Q: What does DFT-PBEsol give for BeCdSeTe (P3m1)?
A: The cell volume per atom is 25.0 A^3/atom.

Q: What does r2SCAN+D3(BJ)-ATM give for a 2D sheet of Sn₂Mo₂S₅Se₃ (Cm) (1L nanosheet)?
A: The cleaving energy is 0.29 J/m².

Task: estimate the HISS result for the neutral point defect V_Cu (site 2 of 2) in YbCuAl₂ (C2/m) (36-atom simulation cell).
Answer: average DOS within approximately ±0.4 eV of the Fermi level 0.333 states/eV per atom

Task: estimate the DFT-r2SCAN result for SrTiSn₃ (P6₃/mmc).
Answer: ΔH_f -0.45 eV per atom

Q: What does PET-OMat-S (machine-learned potential) give for the point defect Ir_Co (next to 3 Ga and 6 Zr) in Zr₃Co₂Ga₄ (P-6) (1 of 6 replaced)?
A: The substitution energy is -0.73 eV.

Task: estimate the DFT-PBEsol result for the NaSmSe₂ (11-20) surface (R-3m) (d_slab = 8.4 Å).
Answer: specific surface energy 0.70 J/m²

Q: What does DFT-r2SCAN give for the point defect In_Al (5-fold site) in La₂CuGa₄Al₃ (C222) (1 of 9 replaced)?
A: The average DOS within approximately ±0.4 eV of the Fermi level is 0.284 states/eV per atom.

Q: What does r2SCAN+SOC give for the Pd₂In (010) surface (Pnma) (d_slab = 8.4 Å)?
A: The specific surface energy is 1.34 J/m².

Task: estimate the MACE-MPA-0 (machine-learned potential) result for TiNbCo₂Si₂ (Cm).
Answer: energy relative to the composition-weighted average of NbCoSi and TiCoSi in their R-3m forms 13.67 meV atom⁻¹

Task: estimate the DFT-r2SCAN result for the point defect Te_Sb in Sc₂AsSb (R-3m) (1 of 7 replaced).
Answer: substitution energy -0.88 eV

Task: estimate the DFT-PBEsol result for MgCd₂Hg₂S₅ (I-4m2).
Answer: hole conductivity effective mass (directional harmonic mean) 0.240 m_e, VRH shear modulus G 16.86 GPa, VRH Young's modulus 46.23 GPa, elastic stiffness constant C11 90.05 GPa and elastic stiffness constant C12 38.58 GPa

Q: What does r2SCAN+rVV10 give for the point defect Mn_Cu in ScNiCu (I4mm) (1 of 9 replaced)?
A: The average DOS within approximately ±0.4 eV of the Fermi level is 0.653 states/eV per atom, the spin polarisation of the electronic states near the Fermi level is -8.19 %, the total magnetization of the cell is 5.04 μ_B and the largest atomic spin magnetic moment is 3.924 μ_B.

Task: estimate the HSE12s result for the LaFe₂Si (11-20) surface (R3m) (d_slab = 7.8 Å).
Answer: calculated band gap 0.00 eV

Task: estimate the PET-OMat-S (machine-learned potential) result for Sr₂MgCd₃Sb₂Bi₂ (Cm).
Answer: VRH shear modulus G 14.98 GPa, VRH Young's modulus 39.11 GPa, Γ-point frequency of the computational cell's topmost phonon branch 211.4 cm^-1, energy relative to the composition-weighted average of SrMg₂SbBi and SrCd₂SbBi in their P3m1 forms -1.477 meV atom⁻¹, ν_VRH 0.305 and longitudinal sound velocity v_l (polycrystalline) 2.946 km/s

Task: estimate the DFT-PBEsol result for the neutral point defect v_V (site 3 of 3) in a sheet of WV₃Se₈ (36-atom simulation cell).
Answer: out-of-plane distance between the outermost atoms 3.344 Å, average outward displacement of the defect's nearest neighbors -0.054 Å and displacement d_max of the most displaced host atom 0.108 Å

Task: estimate the vdW-DF result for B substituting for Ni in Ni2SiO4 (Fd-3m) (1 in 8) (remark: doubtful: it includes the strain energy of another functional's geometry).
Answer: substitution energy -0.62 eV

Task: estimate the DFT-r2SCAN result for the point defect Pb_Cd in monteponite (cadmium monoxide) (1 of 16 replaced).
Answer: lattice parameter a 4.755 Å, average nearest-neighbor distance at the 6-coordinate dopant site 2.459 Å and relative variation of the volume per atom 1.969 %

Q: What does HSEsol give for the Mn₃Co₄Ga (100) surface (I4/mmm) (d_slab = 9.9 Å)?
A: The average DOS within approximately ±0.2 eV of the Fermi level is 0.253 states/eV per atom, the spin polarisation of the electronic states near the Fermi level is 0.02 % and the largest atomic spin magnetic moment is 3.978 μ_B.

Task: estimate the DFT-HSE06 result for SrCa₃O₁₂ (C2).
Answer: density ρ 3.233 g/cc, average nearest-neighbor distance 1.676 Å, lattice parameter a 13.22 Å, lattice constant b 5.753 Å, lattice constant c 6.077 Å and β (conventional cell) 117.3 deg

Q: What does DFT-PBEsol give for the neutral point defect V_As in In₃AlP₃As (Pmm2) (32-site supercell, all Δμ = 0 relative to the elemental phases)?
A: The defect formation enthalpy ΔH_f is 2.24 eV.

Q: What does PET-MAD-S 1.6 (machine-learned potential) give for Pb5HgSe6 (C2/m)?
A: The cell volume per atom is 28.7 A^3/atom.

Q: What does DFT-r2SCAN give for a neutral Ag-on-Fe antisite in AgCuFe2O4 (P-6m2) (32-atom cell) (remark: doubtful: the moment doesn't fit the electron count, so bands are partly filled on this k-mesh)?
A: The total magnetization of the cell is 34.67 μ_B and the largest atomic spin magnetic moment is 4.048 μ_B.

Task: estimate the DFT (LDA) result for Pt₅Se₇STe₂ (P-1) (far configuration) (remark: doubtful: it includes the strain energy of another functional's geometry).
Answer: defect pairing energy (negative when pairing is favourable) -0.009 eV

Q: What does DFT-HSE06 give for ZnW8N9 (R3m) (close pair) (remark: doubtful: it includes the strain energy of another functional's geometry)?
A: The defect pairing energy (negative when pairing is favourable) is 0.683 eV.

Task: estimate the DFT-r2SCAN result for the In₂Al₃P₃Sb₂ (11-20) surface (R3m) (d_slab = 4.2 Å).
Answer: average nearest-neighbor distance 2.453 Å, distance between the top and bottom atomic planes of the slab 3.366 Å and shortest interatomic distance d_min 2.284 Å

Q: What does DFT-r2SCAN give for the V₄Mo₃ (0001) surface (R-3m) (d_slab = 18.6 Å)?
A: The E_vac − E_F is 3.86 eV.

Task: estimate the DFT-HSE06 result for Mn substituting for Rh in RhBiS2 (R-3m) (14.3% Mn).
Answer: average DOS within approximately ±0.4 eV of the Fermi level 0.196 states/eV per atom, spin polarisation of the electronic states near the Fermi level 28.64 %, total magnetization of the cell 4.352 μ_B and largest atomic spin magnetic moment 4.314 μ_B

Q: What does TASK give for MgPb₄S₂Se₃ (R3m)?
A: The hole conductivity effective mass (directional harmonic mean) is 0.206 m_e.

Q: What does vdW-DF give for a neutral Si vacancy (next to 1 Mo, 2 Ru and 6 Zr) in Zr3MoRu2Si3 (Cm) (27-atom cell, from the pure elements) (remark: doubtful: it includes the strain energy of another functional's geometry)?
A: The defect formation enthalpy ΔH_f is 3.22 eV.

Q: What does DFT-HSE06 give for the point defect Al_Sn in SnGa₄O₇ (Pmn2₁) (1 of 4 replaced)?
A: The calculated maximum gap around the Fermi energy is 3.146 eV and the calculated energy gap between occupied and unoccupied states is 0.000 eV.

Q: What does vdW-DF-cx give for A15 V₃Au?
A: The average DOS within approximately ±0.4 eV of the Fermi level is 1.427 states/eV per atom.

Task: estimate the DFT-HSE06 result for the GaBNP (11-20) surface (P3m1) (d_slab = 9.5 Å).
Answer: electron affinity 3.43 eV